Simulation summary

Zr2TaRh (space group P4/mmm) by PBEsol => density of states within about 0.2 eV of the Fermi energy 0.885 states/eV per atom, mean Fermi velocity ⟨vF⟩ 3.855 10⁵ m/s, direction-averaged Drude plasma frequency 4.939 eV, ħω_p,ab 5.387 eV, c-axis Drude plasma frequency 3.890 eV, ρ0λ averaged over transport directions 9.565 10⁻¹⁶ Ω m²
V4AuGa (space group Cmmm) by PBEsol => density of states within about 0.2 eV of the Fermi energy 1.183 states/eV per atom, polycrystalline shear modulus in the Voigt-Reuss-Hill approximation 60.00 GPa, VRH Young's modulus 162.5 GPa, direction-averaged Drude plasma frequency 3.486 eV, ρ0λ averaged over transport directions 9.888 10⁻¹⁶ Ω m², ν (Hill average) 0.354
Pt2Au (space group Immm, no. 71) by PBEsol => density of states within about 0.2 eV of the Fermi energy 1.349 states/eV per atom, mean Fermi velocity ⟨vF⟩ 3.497 10⁵ m/s, direction-averaged Drude plasma frequency 6.796 eV, ρ0λ averaged over transport directions 5.742 10⁻¹⁶ Ω m²
Fe2CoPtNi2 (space group P4mm), -0.8% biaxial strain in the (110) plane by r2SCAN+rVV10 => density of states within about 0.2 eV of the Fermi energy 0.798 states/eV per atom, spin polarization near EF -63.75 %, largest on-site spin moment 3.034 μ_B, total energy per atom referenced to zero strain 0.908 meV per atom, mean in-plane stress (negative in compression) -1.384 GPa
Sr3ZnGa3Si2 (space group P-62m, no. 189) by revTPSS => density of states within about 0.2 eV of the Fermi energy 0.370 states/eV per atom
Rh2Ni3 (space group I4/mmm) by LDA => density of states within about 0.2 eV of the Fermi energy 2.076 states/eV per atom, spin polarization near EF -14.29 %, largest on-site spin moment 0.420 μ_B
AlSc4Zr (space group P4/mmm, no. 123) by HSE06 => density of states within about 0.2 eV of the Fermi energy 0.905 states/eV per atom
ZrMoAl6 (space group P4/mmm) by r2SCAN+rVV10 => density of states within about 0.2 eV of the Fermi energy 0.297 states/eV per atom
LaIrZn (space group P-6m2, no. 187), +0.8% strain applied along the [1-100] axis by PBEsol => density of states within about 0.2 eV of the Fermi energy 0.465 states/eV per atom, mean Fermi velocity ⟨vF⟩ 4.198 10⁵ m/s, total energy per atom referenced to zero strain 0.066 meV per atom, uniaxial stress (tension positive) 0.025 GPa
HfZr4Ag (space group P4/mmm, no. 123) by optB88-vdW => density of states within about 0.2 eV of the Fermi energy 1.141 states/eV per atom
NbVN2 (space group Pmc2_1, no. 26) by HSE06 => density of states within about 0.2 eV of the Fermi energy 0.046 states/eV per atom
L12 trinickel silicide, +2% strain applied along the [110] axis by HSE03 => density of states within about 0.2 eV of the Fermi energy 0.384 states/eV per atom, mean Fermi velocity ⟨vF⟩ 1.969 10⁵ m/s, total energy per atom referenced to zero strain 3.486 meV per atom, uniaxial stress (tension positive) 5.259 GPa
Nb5Pt (space group C2/m, no. 12) by LDA => density of states within about 0.2 eV of the Fermi energy 0.832 states/eV per atom
Sc2As (space group P4/nmm, no. 129) by optB86b-vdW => density of states within about 0.2 eV of the Fermi energy 0.783 states/eV per atom
Cr3Si-type trimolybdenum silicide by r2SCAN+rVV10 (remark: doubtful) => density of states within about 0.2 eV of the Fermi energy 0.466 states/eV per atom
EuAgSeF (space group P4/nmm, no. 129) by PBEsol+SOC => density of states within about 0.2 eV of the Fermi energy 1.330 states/eV per atom, largest on-site spin moment 6.552 μ_B, largest orbital moment magnitude on any atom 0.257 μ_B